Simulation summary

* Fm-3m Pt(111) on Pm-3n W(110), fit 4: r2SCAN+rVV10 work of separation 6.09 J/m², shortest distance across 2.54 Å, contact potential 1.73 eV
* Ga(010) on W2C(111) (ζ-Fe2N structure): r2SCAN+rVV10 work of separation 2.97 J/m², contact angle 0 degrees, spacing 1.28 Å